Simulation summary

At the DFT (r2SCAN) level, Pt8Ga (I4/mmm, no. 139) shows a density of 19.90 g/cm³, an energy above competing phases of 8 meV/atom, a cohesive energy of 5.57 eV/atom and a states at Fermi level of 1.00 per eV per atom. According to r2SCAN+rVV10, a Cs2PdTe2(100) slab (Immm, no. 71) has a surface energy of 0.41 J/m². At the DFT (r2SCAN) level, a LaPaO4(112) slab (I4_1/amd, no. 141) shows a semilocal ionisation energy of 6.33 eV and a semilocal electron affinity of 3.05 eV. According to DFT (r2SCAN), Ru2Be (P-3m1, no. 164) has a net moment of 0.00 μB per atom.